Computed values

## Cu2Hg0.25Co0.75GeS4 [I-42m, no. 121], random substitutional alloy
r²SCAN results
enthalpy of formation: -0.43 eV atom⁻¹

## Nb0.238Sn0.762Se2 [P-3m1, no. 164], random substitutional alloy
r²SCAN+rVV10 results
enthalpy of formation: -0.54 eV atom⁻¹

## Sc2S3 (scandium sesquisulfide) [Fddd, no. 70]
r²SCAN results
enthalpy of formation: -2.20 eV atom⁻¹
expt.: formation enthalpy = -1171.5 kJ/mol (298 K)

## TiV15O24 [P1, no. 1]
r²SCAN results
enthalpy of formation: -2.70 eV atom⁻¹

## MnNi0.5Co0.5Si [Pnma, no. 62], random substitutional alloy
r²SCAN results
enthalpy of formation: -0.48 eV atom⁻¹

## AgIn0.367Ga0.633O2 [R-3m, no. 166], random substitutional alloy
r²SCAN results
enthalpy of formation: -1.34 eV atom⁻¹

## NbCoAs [Pnma, no. 62]
r²SCAN results
enthalpy of formation: -0.50 eV atom⁻¹

## CaSi2B2O8 [Pnma]
r²SCAN results
enthalpy of formation: -2.99 eV atom⁻¹

## MnS2 (manganese disulphide) [R-3m, no. 166]
r²SCAN+rVV10 results
enthalpy of formation: -0.80 eV atom⁻¹
expt.: MnS2 (hauserite, Pa-3): formation enthalpy = -223.8 kJ/mol, or -0.7732 eV/atom (298.15 K)

## Ga0.1In0.9TaO4 [P2/c], random alloy
r²SCAN results
enthalpy of formation: -2.63 eV atom⁻¹

## Ca0.7Ba1.3CuO3 [Immm, no. 71], random substitutional alloy
r²SCAN results
enthalpy of formation: -2.21 eV atom⁻¹

## BiScS2 [P3m1, no. 156]
r²SCAN+rVV10 results
enthalpy of formation: -1.40 eV atom⁻¹